r²SCAN run on orthorhombic bismuth selenochloride (Pnma) (remark: doubtful: it includes the strain energy of another functional's geometry) finished: energy of formation = -0.77 eV/atom
EAM (force field) run on monoclinic Ni₂Cu₅(100) surface (C2/m), 4.1 Å slab finished: surface energy = 2.50 J/m2